## CsLiPbSe2, slab model of the (001) surface, ~10 Å thick, indexed on the ordered crystal's axes
HSE12 results
calculated direct band gap: 2.528 eV

## Pt2AuCu5 [I4/mmm, tetragonal]
PET-OMAD-S (machine-learned potential) results
average volume per atom: 13 Å3/atom

## MgScPd6 [P4/mmm, tetragonal]
r2SCAN results
electronic DOS in a window of about ±0.4 eV centered on the Fermi energy: 0.787 states/eV per atom

## Fe7Ga3 [C2/m, monoclinic]
HSE06 results
remark: doubtful: it includes the strain energy of another functional's geometry
enthalpy of formation: -0.1 eV/atom

## LaFeIrSi2(100) [I-4m2, tetragonal], film thickness 8.1 Å
HSE06 results
electronic DOS in a window of about ±0.2 eV centered on the Fermi energy: 0.238 states/eV per atom
spin polarization P close to the Fermi level: 20.16 %
largest on-site spin moment: 2.859 μ_B

## Ga5Al2As5Sb2 [P1, triclinic]
r2SCAN results
cell parameter a: 4.110 angstrom
unit cell dimension b: 9.179 angstrom
c-axis lattice parameter: 10.05 angstrom

## Cu2MnSiS4 [I-42m], (100) surface, 13.2 Å film
HSE06 results
calculated electronic band gap: 0.9 eV

## hafnium molybdate (HfMo2O8) [P-3m1, trigonal], 2D form, 1L nanosheet
r2SCAN+rVV10 results
ionization potential (IP): 9.2 eV

## Cd2ZnS3 [Cm, monoclinic], As substituting for S (AsS) (site 5 of 6), 1 in every 18 substituted
vdW-DF-cx results
cell spin magnetic moment: 0.973 μ_B
largest on-site spin moment: 0.415 μ_B

## VTaO4 [C2/m], neutral V vacancy, 36-atom cell
r2SCAN results
cell spin magnetic moment: 7 μ_B
largest on-site spin moment: 1.498 μ_B

## Mn2CoCuZn4 [Pmmm, orthorhombic]
PBEsol results
calculated electronic band gap: 0.0 eV

## CoNi7 [P-6m2, hexagonal], neutral vacant Ni site (VNi) (site 3 of 3), in the nickel-rich limit, using a cell of 24 atoms
r2SCAN results
energy of formation: 1.4 eV

## InGa2As3 [P1, triclinic], neutral native Ga interstitial (Ga_i), pure-element reservoirs, 36-atom supercell
r2SCAN+SOC results
remark: doubtful: it includes the strain energy of another functional's geometry
energy of formation: 2.9 eV

## SrIrIn2 [Cmcm, orthorhombic], Ba substituting for Sr (BaSr), 1 in every 8 substituted
HISS results
electronic DOS in a window of about ±0.4 eV centered on the Fermi energy: 0.385 states/eV per atom

## Mg2Ir2Li3Zn [C222, orthorhombic]
LDA results
remark: doubtful: it includes the strain energy of another functional's geometry
mixing energy relative to MgIrZn2 and MgIrLi2 in the I4/mmm structure: -32.78 meV per atom

## BaPd2SnSb(100) [P4/nmm, tetragonal], film thickness 4.7 Å
MS-PBEl results
remark: doubtful: it includes the strain energy of another functional's geometry
specific surface energy: 0.7 J/m^2

## Pb4CdS5 [I4, tetragonal], Ga substituting for Cd (GaCd), 1 in every 4 substituted
r2SCAN results
cell parameter a: 9.241 angstrom
c-axis lattice parameter: 5.982 angstrom
per-atom volume change ΔV/V_0: -0.275 %

## ScPdIn2 [C2/m]
PBEsol results
remark: doubtful: it relaxed to a cell whose proportions differ from the given one's by over 8%
lowest Γ-point phonon frequency excluding acoustic modes (imaginary reported as negative): 57.54 cm^-1

## LaTl2BiSe4 [P2/m, monoclinic]
HSE06 results
m_e*: 0.20 mₑ

## Ti2Rh4Ni2B(101) [I4/mmm, tetragonal], film thickness 17.7 Å
PBEsol results
WF: 5.3 eV

## Rh2Pt5(100) [C2/m, monoclinic], film thickness 8.6 Å
vdW-DF3-opt2 results
WF: 5.3 eV

## GaAl2As3 [P63mc, hexagonal]
r2SCAN results
cell parameter a: 4.003 angstrom
c-axis lattice parameter: 19.77 angstrom

## Ag2HgSiS2Se2 [C2, monoclinic], Te substituting for Se (TeSe), 1 in every 8 substituted
LDA results
remark: doubtful: it includes the strain energy of another functional's geometry
substitution energy: 0.4 eV

## Mg3Cd4S4Se3 [P1], neutral S vacancy (next to 1 Cd and 3 Mg), 28-atom cell, from the pure elements
PET-OMat-S (machine-learned potential) results
energy of formation: 3.5 eV

## CsKZn2SbP [C2/m, monoclinic]
PET-MAD-S 1.6 (machine-learned potential) results
shear modulus (VRH average): 23.40 GPa
E_Hill: 56.60 GPa
highest zone-center phonon frequency of the computed cell: 320.2 cm^-1
mixing energy relative to CsKZn2Sb2 and CsKZn2P2 in the P-3m1 structure: 24.55 meV per atom
Poisson's ratio (Hill): 0.210
longitudinal wave velocity of the polycrystalline aggregate: 3.872 km s⁻¹

## Mg5In2Sn2(001) [C2/m, monoclinic], film thickness 18.5 Å
SOGGA results
remark: doubtful: it includes the strain energy of another functional's geometry
specific surface energy: 0.7 J/m^2

## Mn7As2P2 [Amm2]
r2SCAN results
theoretical density: 6.618 g/cm^3
mean NN distance: 2.382 angstrom
cell parameter a: 3.391 angstrom
unit cell dimension b: 7.172 angstrom
c-axis lattice parameter: 12.31 angstrom
mean interatomic distance between phosphorus and its 8 nearest neighbouring atoms: 2.480 angstrom

## V3Co [Pm-3n, cubic], Ge substituting for vanadium (Ge_V), 1 in every 24 substituted
r2SCAN results
electronic DOS in a window of about ±0.4 eV centered on the Fermi energy: 0.908 states/eV per atom

## orthorhombic lanthanum tantalate, C substituting for O (CO) (site 3 of 4), 1 in every 16 substituted
HSE06 results
calculated E_LUMO − E_HOMO: 2.001 eV
cell spin magnetic moment: 2 μ_B
largest on-site spin moment: 1.081 μ_B

## TiWPt2Si4 [P4/mmm, tetragonal], neutral vacant W site (VW), 32 atoms per supercell
r2SCAN results
electronic DOS in a window of about ±0.4 eV centered on the Fermi energy: 0.456 states/eV per atom

## Sn3Ge5S2Se4Te2 [I4mm, tetragonal]
PET-OMat-S (machine-learned potential) results
enthalpy of formation: -0.3 eV/atom

## Zr4AlN2 [Cmcm, orthorhombic], P substituting for N (PN), with 12.5% phosphorus
HISS results
electronic DOS in a window of about ±0.4 eV centered on the Fermi energy: 0.316 states/eV per atom